Computed values

1. K5Mn2O8(O2)2 in P-1: r2SCAN formation energy -1.5 eV/atom
2. Zn10Pd3O16 in Pmmm: HSE06 formation energy -1.1 eV/atom